Task: estimate the WC result for orthorhombic Co2Ni2PdSi10 (Imm2, no. 44) (remark: doubtful: it includes the strain energy of another functional's geometry).
Answer: energy of mixing ΔE_mix (reference states: Co2Ni3Si10 and Co2Pd3Si10, both in space group Immm) 8.339 meV/atom